## GeN8Si5 in I-4, No. 82, gallium replacing silicon (Ga_Si) (site 2 of 2), 1 in 10
LDA results
lattice constant a: 6.488 Å
lattice constant c: 6.599 Å
mean distance from the doped site to its 4 nearest neighbours: 1.908 Å
change in volume per atom: 1.927 %

## S5Se3Sn4 in Pm, No. 6, 2D form, 1 layer
PBE+D3(BJ) results
remark: doubtful
ionization potential: 6.1 eV